DFT results

α-cristobalite SiO2(101) with 4.9 single silanols per nm², band of the O-H stretch of OH bonded to Si and Zr (one mode per cell) at the reacting site before the step Zr-O-H* + HfCl4 → Zr-O-HfCl3* + HCl (earlier: ZrCl4 binds at O-H and loses Cl as HCl, then H2O replaces the grafted group's Cl with OH, releasing HCl (three times)), 1.6 nm² cell by rev-vdW-DF2 -> bond length averaged over the stretching bonds 0.979 Å
1 ML Ge/Si(001)-2×1, otherwise H-covered, band of the antisymmetric Ge-Si stretch of SiH2 bonded to two Ge (one mode per cell) at the reacting site before the step SiH2* → Si* + H2(g) (bridging the two atoms of one dimer (Ge and Ge)), A_cell = 2.4 nm² by DFT-PBEsol -> bond length averaged over the stretching bonds 2.347 Å
hydroxylated (-111) surface of monoclinic HfO2 with 2.3 terminal OH/nm² and 2.3 bridging OH/nm², band of the symmetric Hf-O stretch of OH bonded to two Hf (mixed with the bend of OH bonded to two Hf; Hf-O stretch of OH bonded to two Hf; 2 modes per cell) at the reacting site after the step O-H* + HfCl4 → O-HfCl3* + HCl, A_cell = 1.3 nm² by rev-vdW-DF2 (remark: the product may have lower forms) -> bond length averaged over the stretching bonds 2.121 Å
clean MgO(100) slab, band of the symmetric C-H stretch of CH3 bonded to Si (2 modes per cell) at the reacting site after the step SiMe3(NMe2) → SiMe3* + NMe2*, A_cell = 1.4 nm² by r²SCAN+rVV10 (remark: the product may have lower forms) -> bond length averaged over the stretching bonds 1.095 Å, Cartesian spring constant between the bonded atoms along the internuclear axis 29.8 eV/Å²